Simulation summary

DFT-r2SCAN gives orthorhombic Rb2PtSe2 in Immm, orthorhombic a volumetric mass density of 5.899 g/cm3, an average nearest-neighbor distance of 2.892 angstrom, a cell length a of 3.796 angstrom, a b-axis lattice constant of 7.639 angstrom, a lattice constant c of 10.17 angstrom and an average of the 2 shortest interatomic distances from the Se site of 2.498 angstrom.
PET-MAD-S 1.6 (machine-learned potential) predicts that tetragonal HfTi2Zn in P4/mmm, tetragonal has a lowest optical phonon frequency at Γ (imaginary shown as negative) of 135.9 cm^-1.
DFT-HSE06 predicts that tetragonal LaSc2Ga2 in I4/mmm, tetragonal has an electronic DOS in a window of about ±0.2 eV centered on the Fermi energy of 0.497 states/eV per atom.
r2SCAN-L gives tetragonal MoPd4 in I4/m, tetragonal (biaxially strained by +3% in the (001) plane, cell otherwise fixed) an electronic DOS in a window of about ±0.2 eV centered on the Fermi energy of 0.890 states/eV per atom, an E(ε) − E(0) of 32.31 meV per atom and an average in-plane normal stress (+ tensile, − compressive) of 10.47 GPa.
MS1 gives blue gold (AuIn2) (ε_[111] = +0.8%, uniaxial) an electronic DOS in a window of about ±0.2 eV centered on the Fermi energy of 0.326 states/eV per atom, a Fermi-surface average of vF of 11.84 10⁵ m/s, an E(ε) − E(0) of -0.283 meV per atom and a σ (uniaxial, tension positive) of -0.026 GPa.
DFT-r2SCAN predicts that cubic RbBaSb in F-43m, cubic (remark: doubtful) has a mh* (harmonic average over directions) of 1.145 m₀.
DFT-HSE06 gives cubic RhPb2 in Fm-3m, cubic (remark: doubtful) an electronic DOS in a window of about ±0.4 eV centered on the Fermi energy of 0.455 states/eV per atom.
optB86b-vdW gives zinc-blende ZnO (ε_[110] = -0.8%, uniaxial) a computed band-gap energy of 0.7 eV. Experiment gives unstrained ZnO (zinc blende, F-43m) a band gap of 3.27 eV.